{"compound": "AlN", "system": "yttrium–zirconium complex (Y(Al)–Zr(Al)), charge 0, spin 1/2, about Cs symmetry, nucleus: Al with 4 N at 1.86 to 1.90 Å, 3.21 Å from the atom with the most spin, mean of 2 alike", "method": "r2SCAN on HSE06 geometries", "remark": "the isotropic part lacks core polarization", "isotropic ²⁷Al HFCC [MHz]": 17.8, "b(²⁷Al) = (A∥ − A_iso)/2 [MHz]": 1.22}
{"compound": "sapphire (Al₂O₃)", "system": "lanthanum–lanthanum complex (La(Al)–La(Al)), charge -1, spin 1/2, about C1 symmetry, nucleus: Al with 6 O at 1.80 to 2.06 Å, 3.39 Å from the atom with the most spin", "method": "DD-PBE0 on HSE06 geometries", "remark": "the isotropic part lacks core polarization", "isotropic ²⁷Al HFCC [MHz]": 33.0, "b(²⁷Al) = (A∥ − A_iso)/2 [MHz]": 1.32}